Computed values

Formula; Symmetry; Functional; Modulus of rigidity [GPa]; Elastic modulus [GPa]; measured
WTi3C4; R-3m; DFT-r2SCAN; 215; 520; -
ScY7O12; C2/c; r²SCAN+rVV10; 67; 176; -
Zn3BaSe4; P3_121; r²SCAN+rVV10; 26; 66; -
SnO; Pca2_1; DFT-r2SCAN; 14; 32; -
Ga3ScO6; P2_1/m; DFT-r2SCAN; 74; 193; -
Ru4HgPb3O14; R-3m; DFT-r2SCAN; 86; 218; -
PbRh4FeMn2; Pmmn; DFT-r2SCAN; 82; 215; -
ZnBa2H6; P-3m1; r²SCAN+rVV10; 35; 84; -
In2NiLu; Cmcm; DFT-r2SCAN; 48; 122; -
ZrO2; P2_1/m; DFT-r2SCAN; 56; 142; "ZrO2 (monoclinic, P21/c): shear modulus = 96.5 GPa; ZrO2 (phase not stated): Young's modulus = 205 GPa (298 K)"
Sc9K2CsTe12; P-31m; r²SCAN+rVV10; 25; 63; -
MoNb3TmS8; P6_3/mmc; DFT-r2SCAN; 54; 132; -
Zr4CN3; Pm-3m; DFT-r2SCAN; 171; 420; -
Ga3FeMn4; P4/mmm; DFT-r2SCAN; 63; 155; -
Ta2NaSi4N8; Pnnm; DFT-r2SCAN; 85; 212; -
HfW2C2; R-3m; DFT-r2SCAN; 160; 409; -
Ni7Zn6Ge2; R-3m; DFT-r2SCAN; 44; 119; -
Hf3Bi2Lu2O12; P-1; DFT-r2SCAN; 69; 181; -
Mo7AgTe3Se11; R3; r²SCAN+rVV10; 23; 57; -
Al2Ag2TeSe3; C2; r²SCAN+rVV10; 16; 44; -
NiGe2O6; P4_2/mnm; DFT-r2SCAN; 134; 340; -
Na3Sc2V3O12; Ia-3d; DFT-r2SCAN; 43; 110; -
SnNiLa; Pnma; DFT-r2SCAN; 33; 84; -
InPt2Li2; R-3m; r²SCAN+rVV10; 23; 64; -